HSE06 on r2SCAN geometries predicts that cleavage through a sheet of Al on Si sites in the (111) plane of Si (Fd-3m) (1.95 Al per nm² or 1 per 4 primitive cells of the plane, neutral cell, cut between atomic planes 2.36 Å apart) (remark: not checked against measurements; may depend on the slab's thickness; less certain, as the guest may lift the face's reconstruction) has a change in relaxed cleavage energy per aluminum atom (energy of segregation from the crystal to the cleaved surface, negative means embrittlement) of -1.17 eV, a change in relaxed work of separation ΔW_sep/W_sep,0 relative to the pure crystal of -11.9 % and a Griffith work of fracture after relaxation (both fracture surfaces together) of 2.69 J/m².